Within PBEsol ΔSCF on r2SCAN+rVV10 geometries, an N atom (in C4H10N; bonded to H and C, and to Hf of the surface) of reacted SiH2(NHtBu)2 (split into C4H12NSi (on Hf and O) and C4H10N (on Hf)) on bare monoclinic HfO2(-111) (coverage 0.76 per nm²) (remark: not checked against measurements; other products may be lower) is found to have a core-level N 1s binding-energy shift (relative to N bonded to H, C and Si in gaseous SiH2(NHtBu)2) of -1.36 eV.

Within r2SCAN ΔSCF on r2SCAN+rVV10 geometries, an N atom (in a molecule with no bond to the surface; bonded to 2 C and Si) of intact adsorbed SiH(NMe2)3 on a-SiO₂ (4.1 OH/nm²) (adsorbed at an areal density of 0.69/nm²) (remark: not checked against measurements; one small patch, and a learned potential made the glass; the surface is metastable, as it has a lower form) is found to have a core-level N 1s binding-energy shift (relative to N bonded to 2 C and Si in gaseous SiH(NMe2)3) of 0.23 eV, an initial-state part of the N 1s shift (relative to N bonded to 2 C and Si in gaseous SiH(NMe2)3) of 0.90 eV and a final-state (screening) part of the N 1s shift (relative to N bonded to 2 C and Si in gaseous SiH(NMe2)3) of -0.67 eV.

Within HSE06 ΔSCF on r2SCAN+rVV10 geometries, an N atom (bonded to 2 C and Sn, and to Ga of the surface) of intact adsorbed Sn(NMe2)4 on bare, unpassivated amorphous InGaZnO₄ (adsorbed at an areal density of 0.86/nm²) (remark: not checked against measurements; one small patch, and a learned potential made the glass) is found to have a core-level N 1s binding-energy shift (relative to N bonded to 2 C and Sn in gaseous Sn(NMe2)4) of 0.95 eV.

Within PBEsol ΔSCF on HSE06 geometries, an N atom (bonded to 1 H at 1.01 Å and 3 Ga at 1.95 to 1.96 Å; bonded to the added H; 3.5 Å into the GaN from the interface at the N face (000-1) of GaN) at interstitial H (charge +1; 2.5 Å into the GaN from the interface at the N face (000-1) of GaN) in a stack of SiO2 on the polar faces of GaN (remark: atoms' shifts narrowly missed their lab check; one small model of the interface) is found to have a core-level N 1s binding-energy shift (relative to the mean line inside the GaN without the defect) of 1.14 eV, an initial-state part of the N 1s shift (relative to the mean line inside the GaN without the defect) of 0.74 eV and a final-state (screening) part of the N 1s shift (relative to the mean line inside the GaN without the defect) of 0.40 eV.

An N atom (in F4H3MoN2; bonded to 2 H and N; donating an H bond to F) of the adsorbed product of the step N-MoF5* + N2H4 → N-MoF4(NHNH2)* + HF (earlier: MoF6 binds at N-H and loses F as HF) on (0001) surface of β-Si₃N₄ with NH₂ and NH coverages of 6.0 and 6.0 nm⁻² (adsorbed at an areal density of 0.67/nm²) was studied in PBEsol ΔSCF on r2SCAN+rVV10 geometries (remark: not checked against measurements; the product may have lower forms), where its core-level N 1s binding-energy shift (relative to N bonded to 2 H and N in gaseous N2H4) equals -2.38 eV.

An N atom (in C4H12N2Si; bonded to 2 C and Si) of reacted SiH2(NMe2)2 (split into C4H13N2Si (on Ru) and H (on Ru)) on bare Ru(0001) (coverage 0.99 per nm²) was studied in PBEsol ΔSCF on r2SCAN+rVV10 geometries (remark: not checked against measurements; other products may be lower), where its core-level N 1s binding-energy shift (relative to N bonded to 2 C and Si in gaseous SiH2(NMe2)2, after adding the adsorbate-free surface's work function) equals -0.70 eV.

Within HSE06 ΔSCF on r2SCAN geometries, the complex formed by substitutional germanium on the gallium site and a gallium vacancy defect in GaN (gallium nitride) (charge -2, atom: N with 3 Ga at 1.84 to 1.85 Å, 2.1 Å from the defect) (remark: such values missed their lab check) is found to have a core-level N 1s binding-energy shift (relative to the perfect crystal) of -2.24 eV.

Within HSE06 ΔSCF, an N atom (bonded to 3 Si at 1.71 to 1.74 Å; 4.6 Å from the defect's centre; 1.8 Å into the amorphous Si3N4 from the interface) at an O vacancy (charge 0; 1.4 Å into the amorphous SiO2 from the interface) in a stack of SiO₂/Si₃N₄ stack (remark: atoms' shifts narrowly missed their lab check; one small model of the interface; atoms move off their sites) is found to have a core-level N 1s binding-energy shift (relative to the mean line inside the amorphous Si3N4 without the defect) of -0.14 eV.

A hydrogen interstitial in AlN (aluminum nitride) (charge +1, atom: N with 1 H at 1.01 Å and 3 Al at 1.90 Å, 1.0 Å from the defect) was studied in HSE06 ΔSCF on r2SCAN geometries (remark: such values missed their lab check), where its core-level N 1s binding-energy shift (relative to the perfect crystal) equals 1.60 eV.

A nitrogen vacancy defect in h-boron nitride (at the measured lattice, charge +1, atom: N with 3 B at 1.41 to 1.48 Å, 2.5 Å from the defect) was studied in PBEsol ΔSCF on r2SCAN geometries (remark: such values missed their lab check), where its core-level N 1s binding-energy shift (relative to the perfect crystal) equals 1.23 eV.

An N atom (bonded to 2 C and Si) of intact adsorbed SiMe2(NMe2)2 on clean C54-TiSi₂(001) (adsorbed at an areal density of 0.64/nm²) was studied in RPBE ΔSCF on r2SCAN+rVV10 geometries (remark: not checked against measurements; the thin slab distorts; the surface is metastable, as it has a lower form; the hole is probably overscreened in this small cell), where its core-level N 1s binding-energy shift (relative to N bonded to 2 C and Si in gaseous SiMe2(NMe2)2, after adding the adsorbate-free surface's work function) equals -0.42 eV.

An N atom (bonded to O and Co, and to Ni and Al of the surface) of intact adsorbed Co(CO)3(NO) on clean (110)-oriented NiAl surface (adsorbed at an areal density of 1.08/nm²) was studied in r2SCAN ΔSCF on r2SCAN+rVV10 geometries (remark: not checked against measurements), where its core-level N 1s binding-energy shift (relative to N bonded to O and Co in gaseous Co(CO)3(NO), after adding the adsorbate-free surface's work function) equals -5.51 eV, its initial-state part of the N 1s shift (relative to N bonded to O and Co in gaseous Co(CO)3(NO), after adding the adsorbate-free surface's work function) equals -2.51 eV and its final-state (screening) part of the N 1s shift (relative to N bonded to O and Co in gaseous Co(CO)3(NO), after adding the adsorbate-free surface's work function) equals -3.00 eV.

An N atom (bonded to H, and to 3 Ir of the surface) of intact adsorbed NH on bare Ir(111) (coverage 0.98 per nm²) was studied in RPBE ΔSCF on r2SCAN+rVV10 geometries (remark: not checked against measurements), where its core-level N 1s binding-energy shift (relative to N bonded to 3 H in gaseous NH3, after adding the adsorbate-free surface's work function) equals -2.02 eV.

An N atom (in C7H11HfN; bonded to 2 C and Hf, and to Zr of the surface) of the adsorbed product of the step O-H* + O-Hf(C5H5)(NMe2)2* → (O)2Hf(C5H5)(NMe2)* + HNMe2 (earlier: HfCp(NMe2)3 binds at O-H and loses NMe2 as HNMe2) on OH-terminated m-ZrO₂(1̄11) (4.5 bridging OH nm⁻²) (adsorbed at an areal density of 0.75/nm²) was studied in r2SCAN ΔSCF on r2SCAN+rVV10 geometries (remark: not checked against measurements; the product may have lower forms), where its core-level N 1s binding-energy shift (relative to N bonded to 2 C and Hf in gaseous HfCp(NMe2)3) equals -0.14 eV, its initial-state part of the N 1s shift (relative to N bonded to 2 C and Hf in gaseous HfCp(NMe2)3) equals 0.92 eV and its final-state (screening) part of the N 1s shift (relative to N bonded to 2 C and Hf in gaseous HfCp(NMe2)3) equals -1.06 eV.

Within HSE06 ΔSCF, an N atom (bonded to 2 Si at 1.64 to 1.65 Å with an angle of 151°; 3.8 Å from the defect's centre; 1.7 Å into the amorphous Si3N4 from the interface at the N face (000-1) of Al0.25Ga0.75N) at an N vacancy (charge -1; 1.4 Å into the amorphous Si3N4 from the interface at the N face (000-1) of Al0.25Ga0.75N) in a stack of Al₀.₂₅Ga₀.₇₅N with Si₃N₄ films on its polar faces (remark: atoms' shifts narrowly missed their lab check; one small model of the interface) is found to have a core-level N 1s binding-energy shift (relative to the same atom without the defect) of -2.55 eV.

An N atom (bonded to 2 C and Ta; one of 2 alike) of intact adsorbed Ta(NMe2)5 on Rh(111) (clean surface) (adsorbed at an areal density of 1.01/nm²) was studied in PBEsol ΔSCF on r2SCAN+rVV10 geometries (remark: not checked against measurements; at best metastable, as a reacted form is lower; the hole is probably overscreened in this small cell; a charge-transfer final state, so the main line may lie higher), where its core-level N 1s binding-energy shift (relative to N bonded to 2 C and Ta in gaseous Ta(NMe2)5, 1.44, 1.45 and 2.03 Å from its heavy neighbours, after adding the adsorbate-free surface's work function) equals 0.38 eV.